{"formula": "Ca2OsIr", "sg": "Fm-3m", "case": "no spin", "xc": "r2SCAN+rVV10", "formation energy per atom [eV/atom]": 0.5}
{"formula": "PbTiF6", "sg": "R-3m", "xc": "DD-r2SCANH with spin-orbit coupling", "DD-r²SCANH direct–fundamental gap difference E_g,dir − E_g [eV]": 0.14}
{"formula": "GaIn3AsSb3 grown cation-first on InAs that is strained by +0.9%", "xc": "PBEsol", "magnitude of the barrier strain [%]": 2.64}
{"formula": "4H-SiC, doped with 10^20.2 cm⁻³ Al, grown at 1700 °C with anion share 1 and 10^−1 bar of hydrogen, annealed at 1200 °C", "xc": "Our DFT code (r2SCAN)", "remark": "hydrogen from H2 or its compound with the anion, whichever gives it the lower chemical potential", "log10 hole carrier concentration (cm-3)": 19.77, "decimal logarithm of the compensation charge density in cm⁻³": 15.64, "dopant supersaturation [eV]": 0.0159}
{"formula": "ThTeF2", "sg": "Cmcm", "xc": "r2SCAN+D4", "density ρ [g/cm^3]": 7.05, "energy relative to competing phases [meV per atom]": 20}
{"formula": "BaZr2TeS3", "sg": "I4/mmm", "xc": "r2SCAN+rVV10", "mean atomic volume [Å3/atom]": 26}
{"formula": "Cs2Ni3RhAs4", "sg": "P-4m2", "xc": "PBE", "mean atomic volume [Å3/atom]": 24}
{"formula": "V5Pt", "sg": "P-3m1", "case": "(11-20) face", "xc": "PBE", "surface formation energy [J m-2]": 2.5}
{"formula": "sinhalite (MgAlBO4)", "xc": "GW (G0W0@r2SCAN)", "theoretical E_gap [eV]": 10.0}
{"formula": "NbN on nitride planes Al·Al·Al·Al·Al·Al·Al·In·Al·Al·Al·Al on GaN at +0% strain", "xc": "PBEsol", "remark": "planes in order from the GaN", "2DEG density [10¹²/cm²]": 12.6, "buckling of the flattest nitride plane [angstrom]": 0.56, "two-dimensional electron gas (2DEG) depth [angstrom]": 13.2, "sub-band separation [eV]": 0.320}
{"formula": "chalcostibite CuSbS2", "sg": "Pnma", "case": "(102) surface", "xc": "PBE", "surface formation energy [J m-2]": 0.3}
{"formula": "hexagonal Ce2O3", "xc": "r2SCAN", "maximum local magnetic moment [Bohr magnetons]": 0.90, "magnetization [T]": 0.00, "lowest energy among non-FM spin configurations, referenced to FM [meV per magnetic atom]": -3}
{"formula": "BaMgSbF", "sg": "P4/nmm", "xc": "HSE06", "theoretical E_gap [eV]": 1.8}
{"formula": "CuGaS2 (dopant: Be, doping density: 10^19.3/cm³, growth: 925 °C at anion share 1 and Cu share 1)", "xc": "HSE (33% exact exchange)", "acceptor energy level [eV]": 0.0851}
{"formula": "Li2BaPt2", "sg": "I4/mmm", "case": "(112) face", "xc": "r2SCAN", "work function φ [eV]": 3.5}
{"formula": "Pb2SnF6", "sg": "Cmcm", "xc": "r2SCAN+rVV10", "net magnetic moment μ [μ_B/atom]": 0.0}
{"formula": "MgIr5In2B2", "sg": "P4/mbm", "xc": "r2SCAN", "net magnetic moment μ [μ_B/atom]": 0.0}
{"formula": "Y2RhPt", "sg": "Fm-3m", "xc": "r2SCAN", "density ρ [g/cm^3]": 9.63, "cohesive energy (E_coh) [eV/atom]": 5.91, "N(E_F) [per eV per atom]": 0.43}
{"formula": "F–Si–Si–CN dimers at +1% strain", "xc": "PBE", "ΔE(strain + steric) [eV per dimer]": 0.36, "electron removal energy [eV]": 7.60}
{"formula": "Ir5Ga4Sn", "sg": "I4mm", "xc": "r2SCAN", "mean atomic volume [Å3/atom]": 15}
{"formula": "CuKrI", "sg": "P4/nmm", "xc": "r2SCAN+rVV10", "net magnetic moment μ [μ_B/atom]": 0.0}
{"formula": "Y2GeBr2", "sg": "R-3m", "xc": "r2SCAN+rVV10", "net magnetic moment μ [μ_B/atom]": 0.0}
{"formula": "Zr2GeSb3", "sg": "Pmc2_1", "case": "(011) face", "xc": "RPBE", "RPBE adsorption energy of H [eV]": -0.48}
{"formula": "Si: the Si(001) surface with 1 B, 1 Cl and 2 H added, structure 7594d8", "xc": "Our DFT code (PBEsol)", "E − E_start [eV]": -3.02}
{"formula": "ZIF built from Be nodes and linkers having F in position 2 and N in positions 4 and 5", "xc": "r2SCAN-D4", "density ρ [g/cm^3]": 0.971, "maximum diameter of a sphere that can be included [angstrom]": 10.7}
{"formula": "αII-VO(PO4)", "xc": "HSE06", "theoretical E_gap [eV]": 3.1}
{"formula": "1T-HfS2", "sg": "P-3m1", "xc": "r2SCAN+D4", "formation energy per atom [eV/atom]": -1.8}
{"formula": "cubic BAs", "case": "(110) face", "xc": "r2SCAN+rVV10", "ionisation energy I at the semilocal level [eV]": 5.18, "semilocal electron affinity χ = E_vac − E_C [eV]": 3.87}
{"formula": "Ga-doped Si (10^19.35 cm⁻³) grown at 1200 °C", "xc": "VASP (PBEsol with hybrid band edges)", "log10 hole carrier concentration (cm-3)": 19.35, "solid solubility as log10(atoms/cm³)": 20.04, "dopant supersaturation [eV]": -0.352}
{"formula": "Ba2SmInTe5", "sg": "Cmc2_1", "case": "hydrogen at an interstitial site (H_i)", "xc": "the study of a defect (r2SCAN+rVV10, against HSE06's band edges)", "formation energy of H_i⁺ at the VBM [eV]": 0.90, "defect formation energy for a midgap Fermi level, minimized over the allowed atomic chemical potentials [eV]": 1.58}
{"formula": "RbSrCl3", "sg": "Pnma", "xc": "r2SCAN+rVV10", "theoretical lowest direct bandgap [eV]": 6.04}
{"formula": "ZrIr4PtAl2", "sg": "P4/mmm", "case": "(111) face", "xc": "r2SCAN", "surface formation energy [J m-2]": 2.6}